When a surface Mo atom (bonded to 10 Mo, and to C and Al of the adsorbate; 0.1 Å above the adsorbate-free surface's top heavy atom) beside the adsorbed product of the step AlMe* → Al* + Me* (earlier: AlMe3 monomer dissociates at its bond to Me, then the fragment gives Me to the face) on bare Mo(110) (coverage 0.89 per nm²) is calculated with PBEsol ΔSCF on r2SCAN+rVV10 geometries (remark: its lab check passed, but had no case like this; the product may have lower forms), the Mo 3d5/2 core-level binding energy relative to EF (calibrated against one experimental peak) is 227.82 eV and the Mo 3d5/2 core-level shift with respect to the substrate line is -0.07 eV.